{"compound": "LiFeMoO4Cl", "space_group": "P21/m", "method": "r²SCAN+U", "magnetic moment per atom [μB/atom]": 0.00}
{"compound": "RaFeO3", "space_group": "P4/mbm, No. 127", "method": "DFT-r2SCAN", "magnetic moment per atom [μB/atom]": 0.00}
{"compound": "(0001) Ti3GaC2 MAX phase surface", "method": "DFT-r2SCAN", "E_surf [J/m^2]": 2.24}
{"compound": "FeCo4Ga", "space_group": "C2/m, No. 12", "method": "DFT-r2SCAN", "mean atomic volume [Å³ per atom]": 11.5}
{"compound": "AlTiN2", "space_group": "R-3m, No. 166", "method": "DFT-r2SCAN", "E_form [eV per atom]": -1.57}
{"compound": "BiScTe3", "space_group": "R3m, No. 160", "method": "r²SCAN+rVV10", "shear modulus of elasticity [GPa]": 20, "Young's modulus [GPa]": 50}
{"compound": "SbSOF9", "space_group": "Pnma, No. 62", "method": "diffusion Monte Carlo on cohesion (with LDA's fixed nodes, against r²SCAN+rVV10)", "diffusion Monte Carlo correction to the cohesive energy [eV per atom]": -0.05}
{"compound": "(01-12) UMg3Ni8 surface", "space_group": "R3m, No. 160", "method": "DFT-r2SCAN", "E_surf [J/m^2]": 1.83}
{"compound": "CsBaBr3", "space_group": "R3c, No. 161", "method": "AFQMC on cohesion (against r²SCAN+rVV10)", "change in cohesive energy on going from DFT to auxiliary-field QMC [eV per atom]": -0.07}
{"compound": "Sb2SeS2", "space_group": "Pnma, No. 62", "method": "r²SCAN+rVV10", "E_form [eV per atom]": -0.22}
{"compound": "LuY(PO4)2", "space_group": "I-4m2, No. 119", "method": "DFT-r2SCAN", "ρ_calc [g cm⁻³]": 5.36, "crystal binding energy relative to isolated atoms [eV per atom]": 6.44}
{"compound": "LiLa12Co6", "space_group": "Im-3, No. 204", "method": "DFT-r2SCAN", "mean atomic volume [Å³ per atom]": 28.3}